Computed values

When the reaction Ru(EtCp)2 → Ru(EtCp)* + EtCp* (Ru(EtCp)2 = bis(ethylcyclopentadienyl)ruthenium) on (110)-oriented W with a (2×1) superstructure of O in threefold hollows (one O per two surface W atoms) (supercell area 1.13 nm², p_gas = 10 Pa) is calculated with transition-state theory on r²SCAN+rVV10 (remark: this method missed its lab check on sticking probabilities; the saddle covers only part of the step; with estimated vibrations), the log10 of the net rate per site in s⁻¹ at 150 °C, for this reaction in the absence of competing ones is -3.6, the log10 of the net rate per site in s⁻¹ at 250 °C, for this reaction in the absence of competing ones is -3.1, the log10 of the net rate per site in s⁻¹ at 350 °C, for this reaction in the absence of competing ones is -2.7 and the log10 of the net rate per site in s⁻¹ at 450 °C, for this reaction in the absence of competing ones is -2.4.

When the reaction [C4H9S]* + SiH3(NSi2H6) → NSi2H6* + [C4H9S]SiH3 at a full inhibitor layer of butanethiol (bound by BuSH → C4H9S* + ½ H2; 5.6 per nm²) on bare TiN(100) (1.78 nm² cell, gas at 10 Pa) is calculated with transition-state theory on optB88-vdW//r²SCAN+rVV10 (remark: not checked against measurements; from a constrained structure, not a true saddle; the final products' energy is unknown; the reference layer relaxed to a lower form; with estimated vibrations), the log10 of the net rate per site in s⁻¹ at 150 °C, for this reaction in the absence of competing ones is -55.9, the log10 of the net rate per site in s⁻¹ at 250 °C, for this reaction in the absence of competing ones is -45.9 and the log10 of the net rate per site in s⁻¹ at 350 °C, for this reaction in the absence of competing ones is -39.1.

When the reaction Hf(NEtMe)4 → Hf(NEtMe)3* + NEtMe* (with further changes of bonds; Hf(NEtMe)4 = tetrakis(ethylmethylamido)hafnium) on monoclinic HfO2(-111) hydroxylated to 2.3 OH/nm² at terminal sites and 2.3 OH/nm² at bridging sites (supercell area 1.31 nm², p_gas = 10 Pa) is calculated with transition-state theory on HSE06-D3(BJ)//r²SCAN+rVV10 (remark: r2SCAN+rVV10 missed its lab check on sticking probabilities; crowded by its periodic images; other bonds change too; the product can fall back, so it assumes a further step that takes 1 s; with estimated vibrations), the log10 of the net rate per site in s⁻¹ at 150 °C, for this reaction in the absence of competing ones is 3.6, the log10 of the net rate per site in s⁻¹ at 250 °C, for this reaction in the absence of competing ones is 4.0, the log10 of the net rate per site in s⁻¹ at 350 °C, for this reaction in the absence of competing ones is 4.0 and the log10 of the net rate per site in s⁻¹ at 450 °C, for this reaction in the absence of competing ones is 1.7.

We ran transition-state theory on rev-vdW-DF2//r²SCAN+rVV10 on the reaction C6H5S* + H2 → PhSH + H* at a full inhibitor layer of benzenethiol (bound by PhSH → C6H5S* + ½ H2; 5.4 per nm²) on bare Cu(111) (1.48 nm² cell, gas at 10 Pa) (remark: r2SCAN+rVV10 missed its lab check on layers' densities and losses; a higher saddle may lie on the way; may be too slow, as its settled product isn't used; the loss may only thin the layer) and found that its log10 of the net rate per site in s⁻¹ at 150 °C, for this reaction in the absence of competing ones is -8.1, its log10 of the net rate per site in s⁻¹ at 250 °C, for this reaction in the absence of competing ones is -5.9, its log10 of the net rate per site in s⁻¹ at 350 °C, for this reaction in the absence of competing ones is -4.5 and its log10 of the net rate per site in s⁻¹ at 450 °C, for this reaction in the absence of competing ones is -3.4.